DFT results

When Nb$_{2}$MoPd (P4/mmm, No. 123) is calculated with r²SCAN, the ε′(633 nm) is 7.8 and the optical dielectric constant (imaginary part, 633 nm) is 33. When VMo (Cmmm, No. 65) is calculated with r²SCAN, the ε′(633 nm) is -2.9 and the optical dielectric constant (imaginary part, 633 nm) is 27. When CrNi2Cu (P4/mmm) is calculated with r²SCAN, the net magnetization is 0.00 μB/atom. When Ba$_{8}$RhAu$_{2}$Ga (Cmmm, No. 65) is calculated with r²SCAN, the atomic volume is 48.0 Å³ per atom. When CoFeP2O7 (P1) is calculated with r2SCAN+U shifted to the HSE06 gap, the RI at 589 nm (vibration direction 27° from a) is 1.73, the refractive index (589 nm, 32° from c) is 1.75 and the refractive index at 589 nm for light polarized at 24° to b is 1.77. When Mg$_{3}$PtAu$_{2}$ (P4/mmm, No. 123) is calculated with r²SCAN, the DOS at the Fermi level (SOC included) is 0.30 per eV per atom. When ScNi$_{5}$Sb (P4/mmm, No. 123) is calculated with r²SCAN, the CIELAB lightness L* is 83, the CIELAB a* (+ red, − green) is 2, the color parameter b* is 5 and the CIELAB chroma C* is 5. We ran r2SCAN+rVV10 on SnCl$_{4}$·2H$_{2}$O (Pbcn, No. 60) and found that its enthalpy of formation is -1.17 eV per atom. We ran r²SCAN on Ra$_{2}$PtH$_{6}$ (Cmce, No. 64) and found that its shortest Pt–H distance is 1.65 Å and its shortest Ra–H distance is 2.73 Å. We ran r²SCAN on Ag$_{2}$FeGeS$_{4}$ (I$\bar{4}$2m, No. 121) and found that its Ge 4p orbital occupancy per atom is 2.1, its S 3p orbital occupancy per atom is 4.8 and its S 3p-band center vs. VBM (occupied states) is -3.70 eV. When Pd4Cu2B (C2/m) is calculated with r²SCAN, the optical reflectivity R at 450 nm is 50 %, the optical reflectivity R at 550 nm is 57 %, the optical reflectivity R at 633 nm is 62 % and the optical reflectivity R at 650 nm is 63 %. When TaNb$_{3}$Ga$_{2}$ (Cmmm, No. 65) is calculated with r²SCAN, the Ga 4p orbital occupancy per atom is 2.3 and the barycentre of the filled part of the Ga 4p band referenced to the Fermi energy is -2.91 eV. When Na$_{2}$NiCl$_{2}$F$_{2}$ (C2/m, No. 12) is calculated with r2SCAN+U, the μ_Ni is 1.67 μ_B, the μ_Cl is 0.07 μ_B and the μ_F is 0.03 μ_B. When YMgIr$_{4}$ (F$\bar{4}$3m, No. 216) is calculated with r²SCAN, the imaginary part of the interband dielectric function at 0.5 eV is 79, the imaginary part of the interband dielectric function at 0.75 eV is 81, the imaginary part of the interband dielectric function at 1 eV is 56, the imaginary part of the interband dielectric function at 1.25 eV is 45, the imaginary part of the interband dielectric function at 1.5 eV is 40 and the imaginary part of the interband dielectric function at 2 eV is 39. We ran r²SCAN on LaMgRh$_{2}$ (P4/mmm, No. 123) and found that its resistivity–mean free path product along the worst axis is 31.0 ×10⁻¹⁶ Ω m². When Ti$_{3}$N$_{2}$ (P$\bar{3}$m1, No. 164) is calculated with r²SCAN, the average interband ε₂ between 800 and 2500 nm is 39.